Calculated properties

[HSE06 on r2SCAN geometries] a-InGaZnO4 model prepared by cooling at 3 K/ps, O atom (bonded to 2 In and 1 Ga; 3.15 Å from the defect) at an O vacancy (charge 0; the missing O was bonded to 2 In and 1 Zn; nearest metals In at 1.8 Å, In at 1.9 Å, Zn at 2.0 Å, Ga at 3.0 Å and Zn at 3.4 Å) (remark: such values missed their lab check; a learned potential made the glass): ¹⁷O C_Q = 5.32 MHz